Simulation summary

- m-HfO2, La-for-Hf substitution (La_Hf), q = -1, defect density 1×10²⁰ cm⁻³, without phonon-carrier scattering, orientational average: r2SCAN + T-matrix and Boltzmann transport (remark: this method missed its lab check on dopants that give free carriers; the host's anharmonic force constants fit less well than usual) phonon thermal conductivity at room temperature with the defect's mass mismatch but unchanged force constants 12.9 W m-1 K-1
- 4H-SiC (space group P63mc), In-for-C substitution (In_C), 4H, C(h) site, charge state +1, 2 unpaired electrons, free-carrier scattering neglected, defect concentration 1×10²⁰ cm⁻³: HSE06 (partly with r2SCAN force constants) + T-matrix and Boltzmann transport (remark: the same calculation in r2SCAN missed its lab check on dopants that give free carriers; the defect's scattering is probably a little low; leaves out scattering by the defect's spin or reorientation; from a small supercell, whose images affect the defect strongly) in-plane (⊥ c) lattice thermal conductivity at room temperature 129 W m-1 K-1, c-axis lattice thermal conductivity κ_L at room temperature 119 W m-1 K-1
- cubic diamond (C), interstitial W (W_i), charge state 0, 1×10²⁰ defects per cm³: PBEsol (partly with r2SCAN force constants) + T-matrix and Boltzmann transport (remark: the same calculation in r2SCAN missed its lab check; from a small supercell, whose images affect the defect strongly) phonon thermal conductivity at room temperature including only the defect's force-constant perturbation and not its mass 737 W m-1 K-1
- cubic BAs (space group F-43m), Hf-for-B substitution (Hf_B), charge state +1, off-center Hf, free-carrier scattering neglected: r2SCAN + T-matrix and Boltzmann transport (remark: this method missed its lab check on dopants that give free carriers) k_L (300 K, defect conc. 1e17 cm⁻³) 1400 W m-1 K-1, lattice thermal conductivity at room temperature for a defect concentration of 1 × 10¹⁸ cm⁻³ 1050 W m-1 K-1, lattice thermal conductivity (LTC) with 1 × 10^19 defects/cm^3 at room temperature 353 W m-1 K-1, phononic thermal conductivity at room temperature with 1 × 10²⁰ defects per cubic centimeter 82.7 W m-1 K-1
- GaSb-I, Si-for-Ga substitution (Si_Ga), +1 charge state, excluding phonon scattering by free carriers: PBEsol (partly with r2SCAN force constants) + T-matrix and Boltzmann transport (remark: the same calculation in r2SCAN missed its lab check on dopants that give free carriers; the defect's scattering is probably a little low; the host's gap nearly or wholly closes in this functional) k_L (300 K, defect conc. 1e17 cm⁻³) 29.9 W m-1 K-1, lattice thermal conductivity at room temperature for a defect concentration of 1 × 10¹⁸ cm⁻³ 29.9 W m-1 K-1, lattice thermal conductivity (LTC) with 1 × 10^19 defects/cm^3 at room temperature 29.3 W m-1 K-1, phononic thermal conductivity at room temperature with 1 × 10²⁰ defects per cubic centimeter 25.2 W m-1 K-1, κ_L at room temperature with 1 × 10²¹ defects/cm³ 15.3 W m-1 K-1
- zinc-blende AlP (space group F-43m), C on P's site, charge -1, no free-carrier scattering, 1e20 defects/cm³: r2SCAN + T-matrix and Boltzmann transport (remark: this method missed its lab check on dopants that give free carriers; the defect's scattering is probably a little low) 300 K lattice thermal conductivity with phonon MFPs boundary-limited to 20 nm 11.4 W m-1 K-1, 300 K lattice thermal conductivity with phonon MFPs boundary-limited to 100 nm 25.1 W m-1 K-1, 300 K lattice thermal conductivity with phonon MFPs boundary-limited to 1000 nm 48.2 W m-1 K-1
- bixbyite In2O3 (space group Ia-3), La-for-In substitution (La_In), In(C2) site, charge q = 0, n_def = 1e20 cm⁻³: HSE06 (partly with r2SCAN force constants) + T-matrix and Boltzmann transport (remark: the same calculation in r2SCAN missed its lab check) 300 K lattice thermal conductivity with phonon MFPs boundary-limited to 20 nm 3.53 W m-1 K-1, 300 K lattice thermal conductivity with phonon MFPs boundary-limited to 100 nm 5.61 W m-1 K-1, 300 K lattice thermal conductivity with phonon MFPs boundary-limited to 1000 nm 9.21 W m-1 K-1
- diamond-cubic Ge, substitutional C impurity (C_Ge), charge state 0, 1×10²⁰ defects per cm³: r2SCAN + T-matrix and Boltzmann transport (remark: this method missed its lab check) 300 K lattice thermal conductivity with phonon MFPs boundary-limited to 20 nm 7.06 W m-1 K-1, 300 K lattice thermal conductivity with phonon MFPs boundary-limited to 100 nm 14.4 W m-1 K-1, 300 K lattice thermal conductivity with phonon MFPs boundary-limited to 1000 nm 26.6 W m-1 K-1
- diamond cubic Si, silicon monovacancy (V_Si), +2 charge state, excluding phonon scattering by free carriers: HSE06 (partly with r2SCAN force constants) + T-matrix and Boltzmann transport (remark: the same calculation in r2SCAN missed its lab check on dopants that give free carriers; the change in the bonds probably reaches beyond the atoms calculated; rough, as it's largely extrapolated to long waves; from a small supercell, whose images affect the defect strongly; a lower structure may have been missed; this charge state may not be the stable one; rough, as an atom is too loosely held to be harmonic) κ_L at room temperature with 1 × 10²¹ defects/cm³ 13.7 W m-1 K-1
- rutile SnO2 (space group P42/mnm), Ge-for-Sn substitution (Ge_Sn), defect charge q = 0, n_def = 1 × 10^20 cm^-3, orientation-averaged: PBEsol (partly with r2SCAN force constants) + T-matrix and Boltzmann transport (remark: the same calculation in r2SCAN missed its lab check) 300 K lattice thermal conductivity with phonon MFPs boundary-limited to 20 nm 10.1 W m-1 K-1, 300 K lattice thermal conductivity with phonon MFPs boundary-limited to 100 nm 18.6 W m-1 K-1, 300 K lattice thermal conductivity with phonon MFPs boundary-limited to 1000 nm 28.5 W m-1 K-1
- beta-Si3N4 (space group P63/m), Sc on Si's site, charge -1, no free-carrier scattering, averaged over directions: HSE06 (partly with r2SCAN force constants) + T-matrix and Boltzmann transport (remark: the same calculation in r2SCAN missed its lab check on dopants that give free carriers; the defect's scattering is probably a little low; this method makes the pure crystal's conductivity far too high) k_L (300 K, defect conc. 1e17 cm⁻³) 204 W m-1 K-1, lattice thermal conductivity at room temperature for a defect concentration of 1 × 10¹⁸ cm⁻³ 198 W m-1 K-1, lattice thermal conductivity (LTC) with 1 × 10^19 defects/cm^3 at room temperature 161 W m-1 K-1, phononic thermal conductivity at room temperature with 1 × 10²⁰ defects per cubic centimeter 81.2 W m-1 K-1
- zinc-blende BP (space group F-43m), interstitial Al, charge +3, no free-carrier scattering: PBEsol (partly with r2SCAN force constants) + T-matrix and Boltzmann transport (remark: the same calculation in r2SCAN missed its lab check on dopants that give free carriers; from a small supercell, whose images affect the defect strongly) k_L (300 K, defect conc. 1e17 cm⁻³) 495 W m-1 K-1, lattice thermal conductivity at room temperature for a defect concentration of 1 × 10¹⁸ cm⁻³ 486 W m-1 K-1, lattice thermal conductivity (LTC) with 1 × 10^19 defects/cm^3 at room temperature 422 W m-1 K-1, phononic thermal conductivity at room temperature with 1 × 10²⁰ defects per cubic centimeter 241 W m-1 K-1, κ_L at room temperature with 1 × 10²¹ defects/cm³ 96.9 W m-1 K-1
- zincblende GaP, Mo-for-Ga substitution (Mo_Ga), [defect] = 1×10²⁰ cm⁻³, q = -1, ignoring scattering from mobile carriers: PBEsol (partly with r2SCAN force constants) + T-matrix and Boltzmann transport (remark: the same calculation in r2SCAN missed its lab check on dopants that give free carriers; the defect's scattering is probably a little low; from a small supercell, whose images affect the defect strongly) lattice thermal conductivity at room temperature with defect scattering from force-constant changes only 68.8 W m-1 K-1
- ZB InAs, Si-for-As substitution (Si_As), [defect] = 1×10²⁰ cm⁻³, q = -1, ignoring scattering from mobile carriers: r2SCAN + T-matrix and Boltzmann transport (remark: this method missed its lab check on dopants that give free carriers; the host's gap nearly or wholly closes in this functional) phonon thermal conductivity at room temperature with the defect's mass mismatch but unchanged force constants 22.3 W m-1 K-1
- rocksalt MgO, Ni-for-Mg substitution (Ni_Mg), [defect] = 1×10²⁰ cm⁻³, q = +2, ignoring scattering from mobile carriers: HSE06 (partly with r2SCAN force constants) + T-matrix and Boltzmann transport (remark: the same calculation in r2SCAN missed its lab check on dopants that give free carriers; the defect's scattering is probably a little low) 300 K lattice thermal conductivity with phonon MFPs boundary-limited to 20 nm 17.0 W m-1 K-1, 300 K lattice thermal conductivity with phonon MFPs boundary-limited to 100 nm 26.8 W m-1 K-1, 300 K lattice thermal conductivity with phonon MFPs boundary-limited to 1000 nm 36.4 W m-1 K-1
- GaInZnO4 (space group R3m), interstitial Mg (Mg_i), ordered structure, charge state +2, phonon-carrier scattering neglected, directionally averaged: PBEsol (partly with r2SCAN force constants) + T-matrix and Boltzmann transport (remark: the same calculation in r2SCAN missed its lab check on dopants that give free carriers; the defect's scattering is probably a little low; the real, disordered material conducts heat much less well) k_L (300 K, defect conc. 1e17 cm⁻³) 23.2 W m-1 K-1, lattice thermal conductivity at room temperature for a defect concentration of 1 × 10¹⁸ cm⁻³ 23.1 W m-1 K-1, lattice thermal conductivity (LTC) with 1 × 10^19 defects/cm^3 at room temperature 22.3 W m-1 K-1, phononic thermal conductivity at room temperature with 1 × 10²⁰ defects per cubic centimeter 18.4 W m-1 K-1, κ_L at room temperature with 1 × 10²¹ defects/cm³ 11.1 W m-1 K-1
- ZB InP, Pb-for-In substitution (Pb_In), [defect] = 1×10²⁰ cm⁻³, q = +1, ignoring scattering from mobile carriers: r2SCAN + T-matrix and Boltzmann transport (remark: this method missed its lab check on dopants that give free carriers; the defect's scattering is probably a little low) 300 K lattice thermal conductivity with phonon MFPs boundary-limited to 20 nm 4.07 W m-1 K-1, 300 K lattice thermal conductivity with phonon MFPs boundary-limited to 100 nm 9.29 W m-1 K-1, 300 K lattice thermal conductivity with phonon MFPs boundary-limited to 1000 nm 18.0 W m-1 K-1
- β-Ga2O3 (space group C2/m), N-for-O substitution (N_O), threefold (two tetrahedral Ga neighbors) O site, neutral, 1 unpaired electron, 1e20 defects/cm³, axes b < c < a: PBEsol (partly with r2SCAN force constants) + T-matrix and Boltzmann transport (remark: the same calculation in r2SCAN missed its lab check; leaves out scattering by the defect's spin or reorientation) lattice thermal conductivity along the a axis at room temperature 12.5 W m-1 K-1, phonon thermal conductivity in the b direction at room temperature 20.8 W m-1 K-1, lattice thermal conductivity perpendicular to the ab plane at room temperature 16.2 W m-1 K-1
- wurtzite BeO, interstitial H (H_i), q = +1, defect density 1×10²⁰ cm⁻³, without phonon-carrier scattering, orientational average: r2SCAN + T-matrix and Boltzmann transport (remark: this method missed its lab check on dopants that give free carriers; the defect's scattering is probably a little low; rough, as an atom is too loosely held to be harmonic) 300 K lattice thermal conductivity with phonon MFPs boundary-limited to 20 nm 43.8 W m-1 K-1, 300 K lattice thermal conductivity with phonon MFPs boundary-limited to 100 nm 92.8 W m-1 K-1, 300 K lattice thermal conductivity with phonon MFPs boundary-limited to 1000 nm 139 W m-1 K-1
- corundum (Al2O3), As-for-Al substitution (As_Al), defect charge -2, with off-site relaxation of As, no phonon scattering by electrons or holes, mean over crystal directions: HSE06 (partly with r2SCAN force constants) + T-matrix and Boltzmann transport (remark: the same calculation in r2SCAN missed its lab check on dopants that give free carriers; the defect's scattering is probably a little low) k_L (300 K, defect conc. 1e17 cm⁻³) 37.3 W m-1 K-1, lattice thermal conductivity at room temperature for a defect concentration of 1 × 10¹⁸ cm⁻³ 37.0 W m-1 K-1, lattice thermal conductivity (LTC) with 1 × 10^19 defects/cm^3 at room temperature 34.7 W m-1 K-1, phononic thermal conductivity at room temperature with 1 × 10²⁰ defects per cubic centimeter 24.2 W m-1 K-1, κ_L at room temperature with 1 × 10²¹ defects/cm³ 11.0 W m-1 K-1
- zincblende AlAs (space group F-43m), La-for-Al substitution (La_Al), charge state 0, 1×10²⁰ defects per cm³: r2SCAN + T-matrix and Boltzmann transport (remark: this method missed its lab check) phonon thermal conductivity at room temperature with the defect's mass mismatch but unchanged force constants 37.8 W m-1 K-1, lattice thermal conductivity at room temperature with defect scattering from force-constant changes only 27.8 W m-1 K-1
- wurtzite GaN (space group P63mc), Pt on Ga's site, neutral, 3 unpaired electrons, 1e20 defects/cm³, averaged over directions: HSE06 (partly with r2SCAN force constants) + T-matrix and Boltzmann transport (remark: the same calculation in r2SCAN missed its lab check; leaves out scattering by the defect's spin or reorientation) phonon thermal conductivity at room temperature with the defect's mass mismatch but unchanged force constants 111 W m-1 K-1, lattice thermal conductivity at room temperature with defect scattering from force-constant changes only 148 W m-1 K-1
- tetragonal GeO2, Cl-for-O substitution (Cl_O), q = +1, defect density 1×10²⁰ cm⁻³, without phonon-carrier scattering, orientational average: r2SCAN + T-matrix and Boltzmann transport (remark: this method missed its lab check on dopants that give free carriers; the defect's scattering is probably a little low; rough, as an atom is too loosely held to be harmonic) 300 K lattice thermal conductivity with phonon MFPs boundary-limited to 20 nm 13.8 W m-1 K-1, 300 K lattice thermal conductivity with phonon MFPs boundary-limited to 100 nm 24.0 W m-1 K-1, 300 K lattice thermal conductivity with phonon MFPs boundary-limited to 1000 nm 35.2 W m-1 K-1
- cubic GaAs, Ge-for-As substitution (Ge_As), [defect] = 1×10²⁰ cm⁻³, q = -1, ignoring scattering from mobile carriers: PBEsol (partly with r2SCAN force constants) + T-matrix and Boltzmann transport (remark: the same calculation in r2SCAN missed its lab check on dopants that give free carriers; the defect's scattering is probably a little low; the change in the bonds probably reaches beyond the atoms calculated) lattice thermal conductivity at room temperature with defect scattering from force-constant changes only 33.2 W m-1 K-1